crystal; space group; system; functional; remark; result
diamond cubic Si; Fd-3m; C on Si's site, neutral, 1e20 defects/cm³; HSE06 (partly with r2SCAN force constants) + T-matrix and Boltzmann transport; the same calculation in r2SCAN missed its lab check; "⟨τ_ph-def⁻¹⟩ at 1 THz 0.022 ns⁻¹; ⟨τ_ph-def⁻¹⟩ at 1.5 THz 0.12 ns⁻¹; ⟨τ_ph-def⁻¹⟩ at 2 THz 0.46 ns⁻¹; ⟨τ_ph-def⁻¹⟩ at 3 THz 4.2 ns⁻¹; ⟨τ_ph-def⁻¹⟩ at 4 THz 33 ns⁻¹; ⟨τ_ph-def⁻¹⟩ at 6 THz 120 ns⁻¹"
S-site Te in free-standing 1T-HfS2 single layer; -; -; HSE06; "depends on the cell's size; one charge is never the lowest in HSE06 (negative U); such values missed their lab check"; "charge-state transition level (+1/0) referenced to the VBM 0.16 eV; charge-state transition level (+1/0) under the CBM 2.02 eV; (+1/0) transition level referenced to vacuum -6.89 eV"
Pbca ZrO2 doped with 3.12% Sn on the cation sublattice plus 3.12% uncompensated vacancies on the O sublattice; -; stress-free, one quasi-random Zr31SnO62 cell; PBEsol; not checked against measurements; energy relative to the polar orthorhombic Pca2_1 phase -1.8 meV per formula unit
Al3Sc; Pm-3m, #221; Ti incorporated on the Al sublattice (TiAl), rich limits set by the pure elements or spontaneous vacancies, ignoring other compounds; r²SCAN; not checked against measurements; "solution energy of Ti under Al-rich conditions, relative to bulk Ti 0.56 eV; solution energy of Ti under Sc-rich conditions, relative to bulk Ti -0.09 eV"
Cu in place of one Rh atom in the top plane of the stepped Rh(211) surface; -; -; rev-vdW-DF2; this method missed its lab check on pure metals; "reaction energy ΔE for host + Cu(s) → Cu-substituted host + Rh(s) -0.39 eV; segregation energy relative to the equivalent site 4.5 Å below the surface (negative if this site is favored) -0.81 eV"
polar orthorhombic (Pca21) Hf0.5Zr0.5O2 with Pb on 9.38% of the cation sites and compensating vacancies on 4.69% of the O sites; -; stress-free, one quasi-random Zr15Hf14Pb3O61 cell; r2SCAN+rVV10; -; "mean BEC of Pb 3.38 e; mean BEC of Hf 5.23 e; mean BEC of Zr 5.34 e; mean BEC of O -2.68 e"
Al-doped rutile TiO2 with 2 Al replacing Ti and 1 O vacancy per 16 formula units; -; lowest arrangement found, (110) film strained 50% of the way to the lattice of SnO2, space group Cm, the ideal rutile cell's axes a ≤ b; r2SCAN+rVV10; "not checked against measurements; the rutile cell can't hold a distortion that may lower it; for one orientation of the dopants"; "lattice parameter along the a axis 4.566 angstrom; unit-cell edge length b 4.566 angstrom; cell length c 3.071 angstrom; V_cell/Z 32.00 Å³; maximum deviation from 90° of the angles between lattice vectors 1.2 °"
monoclinic HfO2, space group P21/c, with Ce substituted on 12.5% of the cation sublattice; -; clamped to the polar phase's (111) plane at 0% biaxial strain, in its own lowest orientation, one quasi-random Hf28Ce4O64 cell; PBEsol; "not checked against measurements; the monoclinic phase is strongly distorted"; "pseudocubic short-axis length 5.089 angstrom; intermediate pseudocubic lattice constant 5.199 angstrom; max(a_pc, b_pc, c_pc) 5.405 angstrom"
adsorbed TiCl4 on the silicon-terminated (210) surface of TiSi (indexed with b < c < a); -; -; detailed balance with unit sticking on rev-vdW-DF2; this method missed its lab check on binding energies; "log10 of the rate constant for desorption in s⁻¹ at 200 °C -7.5; log10 of the rate constant for desorption in s⁻¹ at 300 °C -3.2; log10 of the rate constant for desorption in s⁻¹ at 400 °C -0.2"
the gas-phase dissociative electron attachment e⁻ + SbHCl → SbCl + H⁻; -; -; ωB97M-V//ωB97X-D3(BJ); not checked against measurements; 0 K thermochemical limit for the reaction 1.76 eV
aqueous-phase HF2⁻ attack cleaving the Sn–N linkage of the Sn(OH)3-NHSn(OH)3 cluster representing an oxidized tin nitride surface; -; 3 further explicit waters, etchant at 1 mol/L, a path on which the metal first binds the new group; ωB97M-V/SMD//B3LYP-D4; "this method missed its lab check; the metal has fewer neighbors than in many solids, so may react far more easily than its film; the metal may hold too few waters; ωB97M-V's barriers on metals are below measured ones; forms with a further bridge, which can be much lower, were left out"; "largest free energy barrier at 25 °C measured from the reactants or any preceding minimum 57.2 kJ/mol; base-10 logarithm of the per-bond Eyring rate in s⁻¹ at 25 °C and an etchant concentration of 1 mol L⁻¹ 2.8"
MoO(OH)F2* → MoOF2* + OH* on Mo(110); -; -; harmonic transition-state theory on rev-vdW-DF2; "this method missed its lab check on barriers; the saddle has no imaginary mode on a rigid slab"; "log10 k_fwd (s⁻¹) at 200 °C 9.1; log10 k_fwd (s⁻¹) at 300 °C 9.9; log10 k_fwd (s⁻¹) at 400 °C 10.4; log₁₀(k_−1/s⁻¹), reverse step, per site with θ = 1 for each reacting adsorbate, T = 300 °C 6.8"
Σ3 (11 11 -7)/(-1 -1 17)[1-10] ATGB in fcc Cu; -; -; RPBE; the same calculation in r2SCAN missed its lab check; σ_GB (grain boundary energy) 0.522 J/m2
a-HfO2 (6.7 OH/nm²); -; "reaction [C4H9S]* + Hf(MeCp)2Me2 → Me* + [C4H9S]Hf(MeCp)2Me (Hf(MeCp)2Me2 = dimethylbis(methylcyclopentadienyl)hafnium) at a full inhibitor layer of butanethiol (bound by BuSH + OH* → C4H9S* + H2O; 3.3 per nm²), 1.19 nm² cell, gas at 10 Pa"; transition-state theory on r2SCAN+rVV10; "not checked against measurements; an unconfirmed saddle; one patch of a glass that a learned potential made; with estimated vibrations"; "E_a(from adsorbed state, 250 °C) in the Arrhenius rate law 1.42 eV; lg(A/s⁻¹) for the forward reaction of the adsorbed reactant, T = 250 °C 10.9; log10(k/s⁻¹) from the adsorbed state at 250 °C -2.8; log10 of the reactive sticking probability at 250 °C -14.5"
titanium-doped Hf0.5Zr0.5O2 in the polar Pca2_1 phase, Ti on 6.25% of cation sites; -; (111) film at 0% biaxial strain, one quasi-random Hf15Zr15Ti2O64 cell, uniform polarization reversal with the polar and spacer layers swapping roles; r2SCAN+rVV10; not checked against measurements; "energy of the switched state referenced to the as-built state, dopants staying on the same sites 0.0 meV per formula unit; switched charge density along c divided by two (P_s) 53.4 μC/cm2; out-of-plane spontaneous polarization 31.1 μC/cm2"
oxygen interstitial (O_i) in a-In-Ga-Zn-O with In:Ga:Zn = 5:1:3; -; at a site where it rests at charge 0 as a peroxide ion, with O bonded to Zn at 2.02 Å, Zn at 2.10 Å, In at 2.23 Å, and O bonded to Zn at 2.00 Å, In at 2.31 Å; HISS; "a learned potential made the glass; not checked against measurements, and a related check on crystals missed; a single hole may be bound too weakly; one site in one model"; effective electron–electron correlation energy U -0.44 eV